Simulation summary

* missing O atom near the interface of amorphous SiO2 with amorphous InGaZnO4, layer: amorphous SiO2, distance from interface 2: 4.3 Å, bonded atoms: 2 Si: r²SCAN (remark: one site in one model; includes a wider rearrangement of the stack; not converged with the cell's size; the same calculation in HSE06 missed its lab check) effective correlation energy U for defect charge q = +1 -3.11 eV
* N dopant at the O site of amorphous In-Ga-O with cation ratio In:Ga = 1:2, O site originally coordinated by two Ga at 1.94 and 1.97 Å and one In at 2.19 Å: r²SCAN (remark: a learned potential made the glass; not checked against measurements, and a related check on crystals missed; a single hole may be bound too weakly; one site in one model) effective U parameter (correlation energy) 0.55 eV
* O vacancy close to the Si(001)/HfO2 interface, 6.5 Å inside amorphous HfO2 from interface 1 between HfO2 and the upper (001) surface of Si, 3-fold Hf-coordinated site: TASK (remark: one site in one model; a lower structure may be missing; the same calculation in HSE06 missed its lab check) effective correlation energy U for defect charge q = +1 0.57 eV
* an interstitial O2 molecule in amorphous In-Zn oxide (In:Zn = 2:1), mean over sites beside voids: DD-PBE0 (remark: a learned potential made the glass; not checked against measurements, and a related check on crystals missed) effective U parameter (correlation energy) 0.37 eV
* interstitial O in amorphous In-Zn oxide (In:Zn = 1:5), at a site where it rests at charge 0 as a peroxide ion, with O bonded to Zn at 1.99 Å, In at 2.21 Å, and O bonded to Zn at 2.03 Å, In at 2.20 Å, In at 2.47 Å: r²SCAN (remark: a learned potential made the glass; not checked against measurements, and a related check on crystals missed; a single hole may be bound too weakly; one site in one model; includes a lasting rearrangement of the glass) effective U parameter (correlation energy) -0.20 eV
* oxygen interstitial (O_i) in a-In-Ga-Zn-O with In:Ga:Zn = 4:2:3, local structure when q = 0: peroxide unit, one O bound to Ga/Zn at 1.92/2.08 Å, the other to Zn/Zn at 1.94/1.99 Å: HSE06 (remark: a learned potential made the glass; not checked against measurements, and a related check on crystals missed; a single hole may be bound too weakly; one site in one model) effective U parameter (correlation energy) -0.78 eV
* oxygen interstitial (O_i) in a-In-Ga-Zn-O with In:Ga:Zn = 2:1:2, peroxide configuration when the defect charge is 0, one O coordinated by two Zn (1.99, 1.99 Å), the other by Zn (1.96 Å) and In (2.24 Å): DD-PBE0 (remark: a learned potential made the glass; not checked against measurements, and a related check on crystals missed; a single hole may be bound too weakly; one site in one model; a lower form of another sort isn't counted) effective U parameter (correlation energy) -1.30 eV
* N_O defect in amorphous InGaZnO4, O site, original bond lengths 1.91 Å (Zn) and 2.09, 2.18, 2.27 Å (In): DD-PBE0 (remark: a learned potential made the glass; not checked against measurements, and a related check on crystals missed; a single hole may be bound too weakly; one site in one model) effective U parameter (correlation energy) 0.58 eV
* Ga vacancy near the interface of Al2O3 on GaN(0001), 0.8 Å deep in GaN from interface 1, the Ga-polar (0001) face of GaN in contact with Al2O3, coordinated by 3 N and 1 O: HSE06 (remark: one site in one model; the defect moves or rebonds away from this site; includes a wider rearrangement of the stack; not converged with the cell's size; this method missed its lab check) effective correlation energy U for defect charge q = +3 1.35 eV, effective correlation energy U for defect charge q = +2 0.39 eV
* molecular O2 at an interstitial site in a-In2O3, at a site next to a void, relaxing in charge state 0 to triplet O2 with one O–In bond of 2.50 Å and the other O not bonded to any metal: HISS (remark: a learned potential made the glass; not checked against measurements, and a related check on crystals missed; one site in one model; includes a lasting rearrangement of the glass) effective U parameter (correlation energy) 0.84 eV
* H interstitial near the amorphous Hf0.5Zr0.5O2/amorphous SiO2 interface, depth of 4.5 Å in amorphous Hf0.5Zr0.5O2 from interface 1, 1 O neighbor(s) in charge state +2, 1 Hf and 1 Zr neighbor(s) in charge state -2: r²SCAN (remark: one site in one model; the H stays a proton, with its electrons on the stack's own atoms; its depth differs with its charge; the same calculation in HSE06 missed its lab check) effective correlation energy U for defect charge q = 0 -2.75 eV, effective correlation energy U for defect charge q = -1 2.64 eV
* nitrogen incorporated in place of oxygen in an amorphous oxide of In, Ga and Zn in the atomic ratio 3:1:1, O site, original bond lengths 2.07 Å (Zn) and 2.12, 2.16, 2.22 Å (In): HSE06 (remark: a learned potential made the glass; not checked against measurements, and a related check on crystals missed; a single hole may be bound too weakly; one site in one model) effective U parameter (correlation energy) -0.64 eV
* an N vacancy near the interface of Si3N4 on the polar faces of GaN, 1.4 Å into the amorphous Si3N4 from interface 2, the N face, (000-1), of GaN against Si3N4, at a site bonded to 3 Si: TASK (remark: one site in one model; not converged with the cell's size; the same calculation in HSE06 missed its lab check) effective correlation energy U for defect charge q = 0 -1.20 eV
* self-trapped holes (peroxide, charge state +2) in amorphous Ga-Zn-O (Ga:Zn = 2:1), localized within a few Å of an O site at the valence band maximum, originally coordinated by one Ga (1.82 Å) and two Zn (1.90, 1.93 Å): HISS (remark: a learned potential made the glass; not checked against measurements, and a related check on crystals missed; a single hole may be bound too weakly; one site in one model) effective U parameter (correlation energy) -1.16 eV
* Ge vacancy (V_Ge) near the interface of a coherent Si0.75Ge0.25 film on Si(001), depth in Si0.75Ge0.25 = 7.6 Å relative to interface 1, first-shell neighbours 2×Ge, 2×Si: r²SCAN (remark: one site in one model; the same calculation in HSE06 missed its lab check) effective correlation energy U for defect charge q = +1 0.10 eV, effective correlation energy U for defect charge q = 0 0.44 eV
* +2 charge state of the peroxide created when holes self-trap in amorphous 1:2:1 In-Ga-Zn oxide, on atoms within a few Å of an O site at the top of the valence band, originally bonded to Ga at 1.92 Å, Zn at 1.92 Å, Zn at 1.95 Å, In at 2.41 Å: HSE06 (remark: a learned potential made the glass; not checked against measurements, and a related check on crystals missed; a single hole may be bound too weakly; one site in one model; includes a lasting rearrangement of the glass) effective U parameter (correlation energy) -0.55 eV
* an O vacancy near the interface of monoclinic HfO2(001) on amorphous SiO2, 3.4 Å into the monoclinic HfO2 from interface 1, at a site bonded to 3 Hf: HSE06 (remark: one site in one model; this method missed its lab check) effective correlation energy U for defect charge q = -1 -0.26 eV
* ordinary near-interfacial Si–Si bond in a SiO2-on-Si0.75Ge0.25(001) stack (Si0.75Ge0.25 strained to a∥ = a_Si), depth in Si0.75Ge0.25 = 1.6 Å relative to interface 1, first-shell neighbours 1×O, 3×Si: TASK (remark: one site in one model; the same calculation in HSE06 missed its lab check) effective correlation energy U for defect charge q = +1 -0.95 eV
* self-trapped holes (a peroxide at charge +2) in amorphous In-Ga oxide (In:Ga = 3:1), on atoms within a few Å of an O site at the top of the valence band, originally bonded to Ga at 2.03 Å, In at 2.08 Å, In at 2.08 Å: DD-PBE0 (remark: a learned potential made the glass; not checked against measurements, and a related check on crystals missed; a single hole may be bound too weakly; one site in one model) effective U parameter (correlation energy) -0.71 eV
* V_O centre in the near-interface region of the SiO2/4H-SiC(11-20) system, layer: amorphous SiO2, distance from interface 2: 4.7 Å, bonded atoms: 2 Si: HSE06 (remark: one site in one model; not converged with the cell's size; this method missed its lab check) effective correlation energy U for defect charge q = +1 -1.72 eV
* N dopant at the O site of amorphous Ga-Zn-O with cation ratio Ga:Zn = 5:1, at the position of a host O atom formerly bound to Ga (1.87 Å), Ga (1.93 Å) and Ga (1.95 Å): HISS (remark: a learned potential made the glass; not checked against measurements, and a related check on crystals missed; a single hole may be bound too weakly; one site in one model) effective U parameter (correlation energy) 0.36 eV
* N on O's site in amorphous In-Ga-Zn oxide (In:Ga:Zn = 3:1:2), mean over sites: HISS (remark: a learned potential made the glass; not checked against measurements, and a related check on crystals missed; a single hole may be bound too weakly) effective U parameter (correlation energy) 0.17 eV
* N on O's site in amorphous In-Ga-Zn oxide (In:Ga:Zn = 1:1:2), at an O site originally bonded to In at 2.04 Å, Zn at 2.07 Å, Zn at 2.10 Å, In at 2.17 Å: r²SCAN (remark: a learned potential made the glass; not checked against measurements, and a related check on crystals missed; a single hole may be bound too weakly; one site in one model) effective U parameter (correlation energy) -0.12 eV
* N on O's site in amorphous Ga-Zn oxide (Ga:Zn = 1:5), at an O site originally bonded to Zn at 1.82 Å, Zn at 2.05 Å, Zn at 2.12 Å, Zn at 2.18 Å: r²SCAN (remark: a learned potential made the glass; not checked against measurements, and a related check on crystals missed; a single hole may be bound too weakly; one site in one model; the holes would rather be in the valence band) effective U parameter (correlation energy) 0.74 eV
* missing O atom near the interface of amorphous Al2O3 with amorphous InGaZnO4, layer: amorphous Al2O3, distance from interface 2: 3.1 Å, bonded atoms: 3 Al: r²SCAN (remark: one site in one model; not converged with the cell's size; a lower structure may be missing; the same calculation in HSE06 missed its lab check) effective correlation energy U for defect charge q = +1 -0.54 eV
* missing N atom near the interface of an Al2O3 film on Al0.25Ga0.75N(0001), 6.1 Å deep in Al0.25Ga0.75N from interface 2, the N-polar (000-1) face of Al0.25Ga0.75N in contact with Al2O3, coordinated by 1 Al and 3 Ga: TASK (remark: one site in one model; the same calculation in HSE06 missed its lab check) effective correlation energy U for defect charge q = +2 -0.17 eV, effective correlation energy U for defect charge q = +1 2.99 eV, effective correlation energy U for defect charge q = 0 0.25 eV
* N_O defect in amorphous Ga2O3, at the position of a host O atom formerly bound to Ga (1.82 Å), Ga (1.87 Å) and Ga (2.16 Å): DD-PBE0 (remark: a learned potential made the glass; not checked against measurements, and a related check on crystals missed; a single hole may be bound too weakly; one site in one model) effective U parameter (correlation energy) -0.19 eV
* nitrogen incorporated in place of oxygen in an amorphous oxide of In, Ga and Zn in the atomic ratio 2:1:3, on O site, pre-defect bond distances to Zn/In/In = 1.89/2.05/2.12 Å: HSE06 (remark: a learned potential made the glass; not checked against measurements, and a related check on crystals missed; a single hole may be bound too weakly; one site in one model) effective U parameter (correlation energy) 0.47 eV
* H interstitial near the amorphous Al2O3/amorphous SiO2 interface, amorphous SiO2 layer, 0.3 Å away from interface 2, bonded to 1 oxygen when the charge is +1 and to 1 aluminum when it is -1: r²SCAN (remark: one site in one model; a lower state of another sort isn't counted; the H stays a proton, with its electrons on the stack's own atoms; its depth differs with its charge; the same calculation in HSE06 missed its lab check) effective correlation energy U for defect charge q = 0 -2.70 eV
* H interstitial near the amorphous Al2O3/amorphous InGaZn4O7 interface, amorphous Al2O3 layer, 3.9 Å away from interface 1, bonded to 1 oxygen when the charge is +1 and to 2 aluminum when it is -1: HISS (remark: one site in one model; the same calculation in HSE06 missed its lab check) effective correlation energy U for defect charge q = 0 -4.03 eV
* near-interfacial H_i defect in a heterostructure of HfO2/SiO2 on Si0.75Ge0.25(001) epitaxially strained to Si, 0.6 Å into the amorphous SiO2 from interface 4, the lower (001) face of Si0.75Ge0.25 against SiO2, bonded to 2 Si at charge +1, bonded to 1 Si at charge -1: r²SCAN (remark: one site in one model; a lower state of another sort isn't counted; its depth differs with its charge; the same calculation in HSE06 missed its lab check) effective correlation energy U for defect charge q = 0 -0.45 eV
* nitrogen incorporated in place of oxygen in an amorphous oxide of In, Ga and Zn in the atomic ratio 4:1:1, O site originally coordinated by four In atoms at 2.12, 2.15, 2.17 and 2.20 Å: HISS (remark: a learned potential made the glass; not checked against measurements, and a related check on crystals missed; a single hole may be bound too weakly; one site in one model) effective U parameter (correlation energy) -0.57 eV